First-principles data

C17H38N4O3 [P1, triclinic]; r2SCAN+rVV10; mean Bader atomic volume of carbon: 7.6 Å^3; mean Bader atomic volume of hydrogen: 6.4 Å^3; mean Bader atomic volume of oxygen: 16.4 Å^3; mean Bader atomic volume of nitrogen: 10.2 Å^3
Au1 La1 Zn1 [P-6m2, hexagonal]; r2SCAN meta-GGA; density of states at the Fermi energy: 0.80 per eV per atom
O14 P4 Ra1 V2 [P-1, triclinic]; r2SCAN+U; hole effective mass at 3° from the b axis: 2.1 m_e; hole mass 19° off the ab-plane normal: 7.5 m_e
Rb2AgGaF6 [Fm-3m]; r2SCAN meta-GGA; electron band mass: 0.48 m_e
In1 Ir1 Ru1 Zr1 [F-43m, cubic]; r2SCAN meta-GGA; average Zr Bader charge: 1.72 e; average Ru Bader charge: -0.79 e; average Ir Bader charge: -1.49 e; average In Bader charge: 0.56 e
C14H11N5 [P-1, triclinic]; r2SCAN+rVV10; shear modulus μ: 5.5 GPa; elastic modulus: 14.6 GPa; Poisson's ratio ν: 0.32; density: 1.47 g/cm³; B: 12.6 GPa; elastic anisotropy (universal index): 4.2
Ce2 Co1 Ga9 Ge2 [P4/nmm, tetragonal]; r2SCAN meta-GGA; Ce 5d PDOS at E_F (states/eV/Ce atom): 0.41; Ce 4f PDOS at E_F (states/eV/Ce atom): 1.37; Co 3d PDOS at E_F (states/eV/Co atom): 0.60; Ga 4s PDOS at E_F (states/eV/Ga atom): 0.034; Ga 4p PDOS at E_F (states/eV/Ga atom): 0.26; Ge 4s PDOS at E_F (states/eV/Ge atom): 0.033
Au4 Ca1 Ga3 Sr2 [P-4m2, tetragonal]; r2SCAN meta-GGA; Sr 4d PDOS at E_F (states/eV/Sr atom): 0.52; Ca 3d PDOS at E_F (states/eV/Ca atom): 0.44; Au 5d PDOS at E_F (states/eV/Au atom): 0.094; Ga 4s PDOS at E_F (states/eV/Ga atom): 0.055; Ga 4p PDOS at E_F (states/eV/Ga atom): 0.71
Ho2 Ni2 Pb1 [Cmmm, orthorhombic]; r2SCAN meta-GGA; atomic volume: 20.3 Å³ per atom
Al3 C8 V12 [P63/mcm, hexagonal]; r2SCAN meta-GGA; density of states at the Fermi energy: 0.45 per eV per atom
CsDyVBr6 [P312]; r2SCAN+U+rVV10; total magnetic moment μ_tot excluding 4f electrons: 3 μB per formula unit; magnetization excluding 4f moments: 0.10 T
Cl8 Cs1 H2 Sb1 [P-1, triclinic]; r2SCAN+rVV10; shear modulus μ: 6.7 GPa; elastic modulus: 16.7 GPa; Poisson's ratio ν: 0.26; density: 2.93 g/cm³; B: 11.3 GPa; elastic anisotropy (universal index): 1.2
Al2 Ca3 Ge2 [Immm, orthorhombic]; r2SCAN meta-GGA; modulus of the germanium nuclear quadrupole coupling e²Qq/h: 5.43 MHz; highest-frequency Ge NQR line: 0.902 MHz
Ge1 K1 S4 Y1 [P21, monoclinic]; r2SCAN+rVV10; b-axis hole mass m_h,b: 0.34 m_e; effective mass of holes at 8° to the a-axis: 4.1 m_e; hole mass 8° off the ab-plane normal: 12 m_e
In2 Pd4 Y3 [C2/m, monoclinic]; r2SCAN meta-GGA; CIELAB lightness: 75; color coordinate a*: 5; b*: 8; chroma C*: 10
Al1 Co1 Pu1 [Amm2, orthorhombic]; r2SCAN meta-GGA; average Pu Bader charge: 0.93 e; average Co Bader charge: -1.83 e; average Al Bader charge: 0.90 e